Simulation summary

r²SCAN predicts that Al2 Cd1 Se1 Te3 (P1, #1) has a mean electronic relative permittivity of 6.680 and a long-wavelength refractive index (mean over directions) of 2.585.
r2SCAN+D3(BJ) gives MgCdTeS (Pm) a mean electronic relative permittivity of 5.457 and a long-wavelength refractive index (mean over directions) of 2.336.
r²SCAN predicts that Al1 Na1 Se2 Sn1 Te2 (C2, #5) has a mean electronic relative permittivity of 5.817 and a long-wavelength refractive index (mean over directions) of 2.412.
r²SCAN predicts that ordered Mg₀.₄Cd₀.₆S (Cm, #8) has a mean electronic relative permittivity of 4.691 and a long-wavelength refractive index (mean over directions) of 2.166.
AK13 predicts that Cd3 S5 Se1 Zn3 (P3m1, #156) has a mean electronic relative permittivity of 4.839 and a long-wavelength refractive index (mean over directions) of 2.200.
PBEsol predicts that Br1 Cl5 Ga1 Lu1 Rb2 (P1, #1) has a mean electronic relative permittivity of 3.289 and a long-wavelength refractive index (mean over directions) of 1.813.
GAM predicts that Ba2 Br1 In1 O3 (P4/nmm, #129) has a mean electronic relative permittivity of 4.130 and a long-wavelength refractive index (mean over directions) of 2.032.
PBEsol predicts that Al1 Ba1 Ga1 S4 (P4/nbm, #125) has a mean electronic relative permittivity of 4.941, a long-wavelength refractive index (mean over directions) of 2.223 and a birefringence (extraordinary less ordinary index) of 0.152.
PBEsol gives BeCd2Te3 (P3m1) (remark: doubtful) a mean electronic relative permittivity of 8.466 and a long-wavelength refractive index (mean over directions) of 2.910.
LDA gives Li2CdCl2Br2 (Cmmm) (on the lattice of Li2MgCl2Br2) a mean electronic relative permittivity of 3.717 and a long-wavelength refractive index (mean over directions) of 1.928.
LDA predicts that Ba1 Na2 O4 Sn1 (I4̄2m, #121) has a mean electronic relative permittivity of 3.552, a long-wavelength refractive index (mean over directions) of 1.885 and a birefringence (extraordinary less ordinary index) of 0.021.
r2SCAN+D3(BJ) predicts that Sr2ScO3H (I4mm) has a mean electronic relative permittivity of 3.773, a long-wavelength refractive index (mean over directions) of 1.942 and a birefringence (extraordinary less ordinary index) of -0.014.
PBEsol gives Sn1 Te5 Zn4 (Imm2, #44) (remark: doubtful) a mean electronic relative permittivity of 10.69 and a long-wavelength refractive index (mean over directions) of 3.270.
PBEsol predicts that Ba1 O18 Si8 Sr1 (P312, #149) has a mean electronic relative permittivity of 2.898, a long-wavelength refractive index (mean over directions) of 1.702 and a birefringence (extraordinary less ordinary index) of -0.020.
PBEsol gives ordered Cs₀.₇₅K₀.₂₅I (Cmmm, #65) a mean electronic relative permittivity of 2.897 and a long-wavelength refractive index (mean over directions) of 1.702.
r²SCAN gives Au2 C4 K1 Rb1 (I4/mmm, #139) a mean electronic relative permittivity of 3.831, a long-wavelength refractive index (mean over directions) of 1.957 and a birefringence (extraordinary less ordinary index) of 0.840.
PBEsol predicts that La1 Li1 Na1 Te4 Y1 (P2/m, #10) (remark: doubtful) has a mean electronic relative permittivity of 8.219 and a long-wavelength refractive index (mean over directions) of 2.867.
SG4 predicts that Hg1 Mg3 S1 Se3 (Amm2, #38) (remark: doubtful) has a mean electronic relative permittivity of 5.910 and a long-wavelength refractive index (mean over directions) of 2.431.
r²SCAN predicts that Al2 Hg1 Se2 (C2/m, #12) has a mean electronic relative permittivity of 6.048 and a long-wavelength refractive index (mean over directions) of 2.459.
LDA predicts that In1 O7 Ti2 Tl1 (C2, #5) has a mean electronic relative permittivity of 5.048 and a long-wavelength refractive index (mean over directions) of 2.247.
PBEsol gives Al1 Ga3 S4 Se4 Sr2 (Pm, #6) a mean electronic relative permittivity of 5.894 and a long-wavelength refractive index (mean over directions) of 2.428.
LDA gives Ba2 Bi1 La1 O6 (R3̄, #148) a mean electronic relative permittivity of 4.930, a long-wavelength refractive index (mean over directions) of 2.220 and a birefringence (extraordinary less ordinary index) of -0.041.
r2SCAN+D3(BJ) predicts that Sr2Ca4TeS5 (C2) has a mean electronic relative permittivity of 4.730 and a long-wavelength refractive index (mean over directions) of 2.175.
PBEsol gives lithium hexafluorogermanate (Li₂GeF₆) (P3̄1m, #162) (on the lattice of Li2SnF6) a mean electronic relative permittivity of 2.156, a long-wavelength refractive index (mean over directions) of 1.468 and a birefringence (extraordinary less ordinary index) of 0.009.
PBEsol predicts that mercuric cyanamide (HgCN₂) (R3̄m, #166) (remark: doubtful) has a mean electronic relative permittivity of 6.971 and a long-wavelength refractive index (mean over directions) of 2.640.
r2SCAN+D3(BJ) predicts that MgGa2HfO6 (R3) has a mean electronic relative permittivity of 3.925, a long-wavelength refractive index (mean over directions) of 1.981 and a birefringence (extraordinary less ordinary index) of -0.045.
r²SCAN predicts that Bi1 Sb1 Te6 Y2 (Pm, #6) (remark: doubtful) has a mean electronic relative permittivity of 14.81 and a long-wavelength refractive index (mean over directions) of 3.848.
r²SCAN predicts that Al1 Ga2 H3 K3 Sb3 (Cm, #8) has a mean electronic relative permittivity of 7.069 and a long-wavelength refractive index (mean over directions) of 2.659.
r²SCAN predicts that Mg2 S2 Se1 Te2 Zn3 (Cm, #8) has a mean electronic relative permittivity of 5.713 and a long-wavelength refractive index (mean over directions) of 2.390.
LDA gives tetragonal potassium azide (-3% uniaxial strain along [100]) a mean electronic relative permittivity of 2.628 and a long-wavelength refractive index (mean over directions) of 1.621. Experimentally, unstrained KN3 (I4/mcm) has an electronic permittivity of 2.3.
PBEsol predicts that BaTiN2 (P4/nmm) (remark: doubtful) has a mean electronic relative permittivity of 10.38 and a long-wavelength refractive index (mean over directions) of 3.221.
LDA predicts that BaMg2O3 (Immm) (at 12 GPa) has a mean electronic relative permittivity of 3.850 and a long-wavelength refractive index (mean over directions) of 1.962.